Computed values

When gaseous BH2(OEt) (name: ethoxyborane) is calculated with binary-encounter-Bethe (BEB) theory on Hartree-Fock orbitals with an ωB97M-V threshold (remark: this method missed its lab check), the peak electron-impact total ionization cross section (TICS) is 9.02 Å².
We ran binary-encounter-Bethe (BEB) theory on Hartree-Fock orbitals with an ωB97M-V threshold on gaseous GaH2(NH2) (name: amidodihydridogallium) (remark: this method missed its lab check) and found that its peak electron-impact total ionization cross section (TICS) is 6.40 Å².
When gaseous MgH(NHMe) (name: hydrido(methylamido)magnesium) is calculated with binary-encounter-Bethe (BEB) theory on G0W0 levels//ωB97X-D3(BJ) (remark: this method missed its lab check), the peak electron-impact total ionization cross section (TICS) is 9.54 Å².
We ran binary-encounter-Bethe (BEB) theory on G0W0 levels//ωB97X-D3(BJ) on gaseous BCpCl2 (name: dichloro(cyclopentadienyl)borane) (remark: this method missed its lab check) and found that its peak electron-impact total ionization cross section (TICS) is 20.4 Å².